Calculated properties

According to PBE+U, Eu₂AgGa₇ [P4̄m2] has a lattice constant a of 4.421 Å and a lattice constant c of 10.97 Å.
At the HSE06 level, Ba₆SSe₃Te₂ [C2/m] shows a volume of 38.2 Å³ per atom.
At the WC level, CsMnFeCl₆ [P3̄1m] (remark: doubtful: it includes the strain energy of another functional's geometry) shows a formation energy of -1.30 eV per atom.
At the PBEsol level, PdFeOTe [Pmmn] (up-up-down-down spin configuration) shows a density of states within about 0.4 eV of the Fermi level of 0.856 states/eV per atom, a largest spin moment on one atom of 2.792 μB and an energy relative to the parallel start of 131.2 meV per Fe atom.